LiH3N3C3O3Cl (R3m), S incorporated on the Cl sublattice, 1 out of 4 by r2SCAN+D3(BJ) (remark: doubtful: it relaxed to a cell whose proportions differ from the given one's by over 8%) => net spin magnetisation per cell 1 μB, maximum local spin moment 0.513 μB
InGa5P6 (P2), neutral In-on-Ga antisite (site 1 of 3), 24-atom cell, from the pure elements by DFT (LDA) (remark: doubtful: it includes the strain energy of another functional's geometry) => E_f 0.49 eV
TaO2 (I41/a) by DFT-HSE06 (remark: doubtful: it includes the strain energy of another functional's geometry) => formation energy -2.70 eV/atom
Pd2Se3 (Pbcn) by DFT-r2SCAN => volume 19.7 Å³/atom
Mn3Sb2 (R-3m), (10-11) surface, 4.5 Å film by vdW-DF-cx+SOC (remark: doubtful) => work function φ 4.34 eV
La2Sc2In2O (I4/mmm), Pb incorporated on the In sublattice, 1 out of 10 by DFT-HSE06 => DOS within ~0.4 eV of EF 0.480 states/eV per atom
MgAu6Zn5 (Immm), (001) surface, 6.6 Å film by HISS => work function φ 4.71 eV
Mn4ZnN3 (P63/mmc), Al incorporated on the Zn sublattice, dopant: Al, 25% by DFT-HSE06 => net spin magnetisation per cell 51.23 μB, maximum local spin moment 3.281 μB
V5Pd (C2/m) by MS-PBEl (remark: doubtful: it includes the strain energy of another functional's geometry) => formation energy -0.16 eV/atom
Tl2MnSnCl6 (R-3), (11-20) surface, 11.1 Å film by DFT-r2SCAN (remark: not the ground state) => electron affinity (EA) 3.24 eV
HfIrCuAl (F-43m), (110)-oriented surface, 4.4 Å slab by DFT-PBEsol => work function φ 4.05 eV
CaY2Ag6 (P6/mmm), (10-10) surface, 21.0 Å film by PET-OMat-S (machine-learned potential) => γ_surf 0.85 J m-2
ZnHg3Te4 (P-43m) by DFT-r2SCAN => a-axis lattice constant 6.459 Å, density 7.256 g/cm^3, mean NN distance 2.735 Å, average nearest-neighbor distance around Hg (CN = 4) 2.841 Å
Pd5CuAs (P4/mmm) by r2SCAN+D3(BJ)-ATM => DOS within ~0.4 eV of EF 0.556 states/eV per atom
SrCuGa2Al (I-4m2), Ge substituting for Ga, 1 in 10 by DFT-HSE06 => DOS within ~0.4 eV of EF 0.279 states/eV per atom
PdAu2Sn2Sb2 (C2/m), (110)-oriented surface, 11.9 Å slab by r2SCAN+SOC => DOS within ~0.2 eV of EF 0.355 states/eV per atom
Zn3Cd5Hg2Se2Te8 (Pm) by DFT (LDA) (remark: doubtful: it includes the strain energy of another functional's geometry) => formation energy -0.33 eV/atom
ScPd (Cmcm), (110)-oriented surface, 9.4 Å slab by HSEsol => DOS within ~0.2 eV of EF 0.630 states/eV per atom
Y2Ni6B (Fm-3m), (111) surface, 17.8 Å film by vdW-DF3-opt2 (remark: doubtful: it includes the strain energy of another functional's geometry) => γ_surf 1.54 J m-2
Rh2CoRu5Ni4 (Cm) by DFT-PBEsol (remark: doubtful: it relaxed to a cell whose proportions differ from the given one's by over 8%) => DOS within ~0.4 eV of EF 1.389 states/eV per atom, near-EF spin polarization -5.74 %, maximum local spin moment 1.371 μB, energy of mixing ΔE_mix (reference states: RhCo3Ni2 and RhRu3Ni2, both in space group Amm2) 16.07 meV atom⁻¹
CoIrAl2O8 (Immm) by DFT-HSE06 (remark: doubtful) => net magnetization 0.00 μ_B/atom
CaCu4Zn4 (I4/m), (101)-oriented surface, 7.6 Å slab by r2SCAN+D3(BJ) => γ_surf 1.50 J m-2
Ca2MnWN4 (Pmn21) by r2SCAN50 => calculated largest energy gap near the Fermi level 5.624 eV, calculated E_LUMO − E_HOMO 5.624 eV, maximum local spin moment 4.337 μB
HfNb2WN2 (P4mm), C incorporated on the N sublattice (next to 4 Hf, 1 Nb and 1 W), 1 out of 8 by DFT-PBEsol => energy of substitution 1.78 eV